Q: What does HSE06 give for ordered Ti0.5Zr0.5Cu (No. 99) (fixed HfZrCu2 cell)?
A: The average DOS within approximately ±0.2 eV of the Fermi level is 0.528 states/eV per atom and the average Fermi velocity is 4.483 10⁵ m/s.

Task: estimate the SCAN+rVV10 result for Hf2TiMnAl3 (P6mm) (remark: doubtful).
Answer: average DOS within approximately ±0.2 eV of the Fermi level 0.510 states/eV per atom, DOS spin polarization near E_F 42.55 % and largest atomic spin magnetic moment 3.335 Bohr magnetons

Task: estimate the GGA-PBEsol result for Ru7Nb (No. 35).
Answer: average DOS within approximately ±0.2 eV of the Fermi level 0.874 states/eV per atom, G_H 180.9 GPa, VRH Young's modulus 456.5 GPa, Voigt-Reuss-Hill Poisson ratio ν_VRH 0.262, isotropic aggregate V_P 6.821 km s⁻¹ and v_t (polycrystal) 3.875 km s⁻¹

Task: estimate the OFR2 result for YMgAl (Imma).
Answer: average DOS within approximately ±0.2 eV of the Fermi level 0.761 states/eV per atom

Q: What does LDA+SOC give for ReZrSeTe3 (No. 156)?
A: The average DOS within approximately ±0.2 eV of the Fermi level is 0.601 states/eV per atom.

Q: What does r²SCAN give for Cu2PdNi5 (No. 139)?
A: The average DOS within approximately ±0.2 eV of the Fermi level is 0.847 states/eV per atom, the DOS spin polarization near E_F is -64.37 % and the largest atomic spin magnetic moment is 0.667 Bohr magnetons.

Task: estimate the HSE06 result for SnCuBa (No. 194).
Answer: average DOS within approximately ±0.2 eV of the Fermi level 0.538 states/eV per atom

Q: What does GGA-PBEsol give for CuRhZr4 (No. 65)?
A: The average DOS within approximately ±0.2 eV of the Fermi level is 0.554 states/eV per atom.